First-principles data

r²SCAN predicts that an O atom (bonded to 2 Ga and 1 Zn; 3.64 Å from the defect) at an O vacancy holding one H (charge +1; as H on metal; the missing O was bonded to 1 In, 1 Ga and 1 Zn; nearest metals Ga at 2.0 Å, In at 2.1 Å, Zn at 2.7 Å, In at 3.1 Å and Ga at 3.4 Å) in amorphous InGaZnO4 (cooled at 270 K/ps) (remark: not checked against measurements; a learned potential made the glass; without the cell's charged background, about 0.2 eV higher per unit of positive charge; with the core hole its sign may differ) has an O 1s BE shift (initial state only) vs. mean O BE of the defect-free film of 0.36 eV and a defect-induced initial-state shift in the O 1s binding energy of the same atom of -0.02 eV.
r²SCAN predicts that an O atom (bonded to 2 In, 1 Ga and 1 Zn; 2.86 Å from the defect) at interstitial H (charge +1; as a hydroxyl; nearest metals Ga at 2.4 Å, In at 2.5 Å, Zn at 2.6 Å, In at 2.6 Å and Zn at 3.0 Å) in non-crystalline In–Ga–Zn oxide with [In]:[Ga]:[Zn] = 2:1:1 (remark: not checked against measurements; a learned potential made the glass; without the cell's charged background, about 0.2 eV higher per unit of positive charge; with the core hole its sign may differ) has an O 1s BE shift (initial state only) vs. mean O BE of the defect-free film of 0.07 eV and a defect-induced initial-state shift in the O 1s binding energy of the same atom of 0.05 eV.
r²SCAN predicts that an O atom (bonded to 2 In, 1 Ga and 1 Zn; 2.91 Å from the defect) at an O vacancy (charge +2; the missing O was bonded to 1 Ga and 2 Zn; nearest metals Zn at 1.9 Å, Zn at 2.1 Å, Ga at 2.6 Å, Ga at 3.1 Å and Zn at 3.2 Å) in non-crystalline In–Ga–Zn oxide with [In]:[Ga]:[Zn] = 1:1:2 (remark: not checked against measurements; a learned potential made the glass; without the cell's charged background, about 0.2 eV higher per unit of positive charge; with the core hole its sign may differ) has an O 1s BE shift (initial state only) vs. mean O BE of the defect-free film of 0.33 eV and a defect-induced initial-state shift in the O 1s binding energy of the same atom of 0.33 eV.
r²SCAN predicts that an O atom (neighbours Ga at 1.83 Å (which has 4 O), Zn at 1.86 Å (4 O), In at 2.04 Å (5 O); 3.11 Å from the defect) at an O vacancy (charge 0; the missing O was bonded to 1 In and 3 Zn; nearest metals In at 1.2 Å, Zn at 2.0 Å, Zn at 2.4 Å, Zn at 2.8 Å and Zn at 3.3 Å) in non-crystalline In–Ga–Zn oxide with [In]:[Ga]:[Zn] = 3:1:1 (remark: not checked against measurements; a learned potential made the glass; with the core hole its sign may differ) has an O 1s BE shift (initial state only) vs. mean O BE of the defect-free film of -0.32 eV and a defect-induced initial-state shift in the O 1s binding energy of the same atom of -0.71 eV.
r²SCAN predicts that an O atom (bonded to 3 In and 1 Zn; 3.34 Å from the defect) at an O vacancy (charge +2; the missing O was bonded to 2 In and 2 Zn; nearest metals Zn at 2.3 Å, In at 2.5 Å, In at 2.7 Å, Zn at 3.1 Å and Zn at 3.2 Å) in amorphous In-Zn-O with In:Zn = 1:1 (remark: not checked against measurements; a learned potential made the glass; without the cell's charged background, about 0.2 eV higher per unit of positive charge; with the core hole its sign may differ) has an O 1s BE shift (initial state only) vs. mean O BE of the defect-free film of 0.20 eV and a defect-induced initial-state shift in the O 1s binding energy of the same atom of 0.26 eV.
r²SCAN gives an O atom (bonded to 4 Zn; 3.54 Å from the defect) at an O vacancy (charge +2; the missing O was bonded to 1 Ga and 2 Zn; nearest metals Ga at 1.8 Å, Zn at 2.1 Å, Zn at 2.2 Å, Ga at 3.2 Å and Zn at 3.5 Å) in amorphous Ga-Zn oxide (Ga:Zn = 1:1) (remark: not checked against measurements; a learned potential made the glass; without the cell's charged background, about 0.2 eV higher per unit of positive charge; with the core hole its sign may differ) an O 1s BE shift (initial state only) vs. mean O BE of the defect-free film of 0.17 eV and a defect-induced initial-state shift in the O 1s binding energy of the same atom of 0.05 eV.
r²SCAN gives an O atom (bonded to 2 In, 1 Ga and 1 Zn; to 1 In, 1 Ga and 2 Zn without the defect; 2.26 Å from the defect) at an O vacancy holding two H (charge 0; as two H on metals; the missing O was bonded to 1 In, 1 Ga and 2 Zn; nearest metals Zn at 1.9 Å, Ga at 1.9 Å, Zn at 2.2 Å, In at 2.8 Å and Ga at 3.4 Å) in non-crystalline In–Ga–Zn oxide with [In]:[Ga]:[Zn] = 3:1:2 (remark: not checked against measurements; a learned potential made the glass; with the core hole its sign may differ) an O 1s BE shift (initial state only) vs. mean O BE of the defect-free film of -0.78 eV and a defect-induced initial-state shift in the O 1s binding energy of the same atom of -0.65 eV.
r²SCAN gives an O atom (bonded to 3 In and 1 Zn; to 2 In and 2 Zn without the defect; 2.89 Å from the defect) at an O vacancy (charge +2; the missing O was bonded to 1 In and 3 Zn; nearest metals Zn at 1.8 Å, Zn at 2.7 Å, In at 3.1 Å, Zn at 3.5 Å and Ga at 3.6 Å) in non-crystalline In–Ga–Zn oxide with [In]:[Ga]:[Zn] = 2:1:2 (remark: not checked against measurements; a learned potential made the glass; includes a lasting rearrangement of the glass; without the cell's charged background, about 0.2 eV higher per unit of positive charge; with the core hole its sign may differ) an O 1s BE shift (initial state only) vs. mean O BE of the defect-free film of 0.07 eV and a defect-induced initial-state shift in the O 1s binding energy of the same atom of -0.12 eV.
r²SCAN predicts that an O atom (bonded to 2 In and 1 Ga; 2.44 Å from the defect) at an O vacancy holding two H (charge 0; as two H on metals; the missing O was bonded to 2 Ga and 1 Zn; nearest metals Ga at 1.7 Å, Zn at 2.0 Å, Ga at 2.0 Å, Ga at 3.1 Å and In at 3.4 Å) in amorphous In-Ga-Zn oxide (In:Ga:Zn = 1:3:2) (remark: not checked against measurements; a learned potential made the glass; with the core hole its sign may differ) has an O 1s BE shift (initial state only) vs. mean O BE of the defect-free film of 0.09 eV and a defect-induced initial-state shift in the O 1s binding energy of the same atom of -0.11 eV.
r²SCAN gives an O atom (bonded to 2 In and 1 Ga; 3.73 Å from the defect) at an O vacancy (charge 0; the missing O was bonded to 1 In and 2 Ga; nearest metals Ga at 2.0 Å, In at 2.0 Å, Ga at 2.7 Å, Ga at 3.2 Å and In at 3.5 Å) in amorphous In-Ga-O with In:Ga = 3:1 (remark: not checked against measurements; a learned potential made the glass; with the core hole its sign may differ) an O 1s BE shift (initial state only) vs. mean O BE of the defect-free film of -0.11 eV and a defect-induced initial-state shift in the O 1s binding energy of the same atom of 0.05 eV.
r²SCAN predicts that an O atom (bonded to 2 Ga and 1 Zn; 3.55 Å from the defect) at an O vacancy (charge +2; the missing O was bonded to 3 Ga; nearest metals Ga at 2.0 Å, Ga at 2.2 Å, Ga at 2.4 Å, Zn at 3.1 Å and Ga at 3.1 Å) in amorphous Ga-Zn oxide (Ga:Zn = 2:1) (remark: not checked against measurements; a learned potential made the glass; without the cell's charged background, about 0.2 eV higher per unit of positive charge; with the core hole its sign may differ) has an O 1s BE shift (initial state only) vs. mean O BE of the defect-free film of 0.02 eV and a defect-induced initial-state shift in the O 1s binding energy of the same atom of -0.03 eV.
r²SCAN predicts that an O atom (bonded to 4 Zn; 3.35 Å from the defect) at an O vacancy holding one H (charge +1; as H on metal; the missing O was bonded to 1 In and 3 Zn; nearest metals Zn at 1.7 Å, In at 2.1 Å, Zn at 2.2 Å, Zn at 2.5 Å and Zn at 3.1 Å) in amorphous In-Zn-O with In:Zn = 1:3 (remark: not checked against measurements; a learned potential made the glass; without the cell's charged background, about 0.2 eV higher per unit of positive charge; with the core hole its sign may differ) has an O 1s BE shift (initial state only) vs. mean O BE of the defect-free film of -0.02 eV and a defect-induced initial-state shift in the O 1s binding energy of the same atom of -0.16 eV.
r²SCAN gives an O atom (bonded to 3 In; 2.63 Å from the defect) at an O vacancy (charge +2; the missing O was bonded to 4 In; nearest metals In at 2.2 Å, In at 2.3 Å, In at 2.3 Å, In at 2.7 Å and In at 3.6 Å) in non-crystalline In$_{2}$O$_{3}$ (remark: not checked against measurements; a learned potential made the glass; includes a lasting rearrangement of the glass; without the cell's charged background, about 0.2 eV higher per unit of positive charge; with the core hole its sign may differ) an O 1s BE shift (initial state only) vs. mean O BE of the defect-free film of -0.07 eV and a defect-induced initial-state shift in the O 1s binding energy of the same atom of -0.06 eV.